Within HSE12, Co2Sn3Pb (space group Fmm2) is found to have a density of states N(E) averaged over approximately E_F ± 0.2 eV of 0.297 states/eV per atom.

IrAl2 (space group Fm-3m) (under uniaxial strain of +2% in the [111] direction) was studied in r²SCAN-L, where its density of states N(E) averaged over approximately E_F ± 0.2 eV equals 0.424 states/eV per atom, its mean magnitude of the group velocity on the Fermi surface equals 8.375 10⁵ m/s, its energy relative to the unstrained structure equals 2.322 meV/atom and its σ (uniaxial, tension positive) equals 2.406 GPa.